- Mg$_{5}$Ag$_{6}$Cd (space group Immm, #71): MS0 calculated band gap 0.0 eV
- Sc$_{8}$SnP$_{6}$ (space group R$\bar{3}$, #148), under 1.5 GPa pressure: HSE06 calculated band gap 0.0 eV
- BeZn$_{6}$S$_{7}$ (space group R3m, #160): r2SCAN median energy of the optical transitions 6.944 eV
- Cu3TaS3Te (space group R3m), -2% uniaxial strain along [1-100]: SCAN+rVV10 hole mass (harmonic mean over directions) 0.633 m_e
- AuPbTeF (space group P4/nmm, #129): HSE06 calculated band gap 1.0 eV
- TaNbPtCo$_{3}$ (space group R3m, #160): r2SCAN (remark: doubtful: the cells may be in different spin or electronic states, so their differences needn't come from the stated change) density 13.32 g/cm³, mean distance to the nearest neighbour 2.529 Å, lattice constant c 12.26 Å, mean distance from the Pt site to its 6 nearest neighbours 2.464 Å
- BiNi$_{2}$GaO$_{6}$ (space group R3, #146): r2SCAN+rVV10 largest spin moment on one atom 1.587 μB
- CaInBr$_{3}$ (space group R3m, #160): HSE06 calculated smallest direct gap 4.500 eV, shear modulus (Hill average) 8.10 GPa, Young's modulus (Hill average) 20.94 GPa, elastic constant C11 28.40 GPa, elastic constant C12 11.52 GPa, elastic constant C13 12.25 GPa